Computed values

* MgZnBr4 (C2/m): PBEsol+D3(BJ) (remark: doubtful) harmonic mean of the directional hole effective masses 1.056 m0
* GeC2O6 (C222): PBE (remark: doubtful) harmonic mean of the directional hole effective masses 2.372 m0
* Na8Ti3SnO12 (C2): PBEsol (remark: doubtful) harmonic mean of the directional hole effective masses 1.456 m0
* Hf2ZrTiS8 (P2/m), sheet, thickness of 2 layers: vdW-DF-C09 harmonic mean of the directional hole effective masses 0.221 m0
* Li2TaNbO6 (R-3): PBE harmonic mean of the directional hole effective masses 1.849 m0, arithmetic mean of the Voigt and Reuss shear moduli 98.20 GPa, VRH-averaged elastic modulus E 239.7 GPa, single-crystal elastic constant C11 263.6 GPa, single-crystal elastic constant C12 49.66 GPa, single-crystal elastic constant C13 97.64 GPa
* CaCO3 (Pnma): r²SCAN (remark: doubtful) harmonic mean of the directional hole effective masses 2.765 m0
* Th2SeS5 (Pm): rVV10 harmonic mean of the directional hole effective masses 1.273 m0
* orthorhombic GeSe, sheet, thickness of 3 layers: LDA (remark: doubtful) harmonic mean of the directional hole effective masses 0.156 m0
* CdZn5Te2SSe3 (Cm): LDA harmonic mean of the directional hole effective masses 0.221 m0, mixing energy relative to CdZn5S3Se3 and CdZn5Te3Se3 in the Cm structure 6.184 meV per atom
* WMo2Se6 (Cm): PBE+D3(BJ) harmonic mean of the directional hole effective masses 0.865 m0
* Y3LuAl2O9 (P31m): r²SCAN harmonic mean of the directional hole effective masses 1.571 m0
* Sc3InGaN5 (Cm): PBE harmonic mean of the directional hole effective masses 0.466 m0, max. Γ phonon freq. (computed cell) 552.7 cm^-1